| Compound | Symmetry | Method | Remark | Formation energy from the elements [eV atom⁻¹] |
|---|---|---|---|---|
| Co6ZnGaSi4 | P6/mmm | PET-OMat-S (machine-learned potential) | - | -0.38 |
| AlNb<sub>4</sub>C<sub>2</sub>As | #187 | hybrid DFT (HSE06) | doubtful: it includes the strain energy of another functional's geometry | -0.73 |